ring-opening of surface-bound cyclo[CCCHCHCH] into CCHCHCHC* on the aluminum/scandium-terminated (111) facet of Al3Sc
functional: harmonic transition-state theory on RPBE//rev-vdW-DF2
log10 of the forward rate constant in s⁻¹ (200 °C): 3.0
log10 of the forward rate constant in s⁻¹ (300 °C): 4.9
log10 of the forward rate constant in s⁻¹ (400 °C): 6.2
log10 of the backward rate constant in s⁻¹ (300 °C): 9.5